A two-dimensional structure of InBiPBr (in-plane strain: +4%, biaxial) was studied in MS2, where its energy relative to the unstrained structure equals 18.06 meV per atom and its average in-plane stress (tensile positive) equals 2.041 N/m.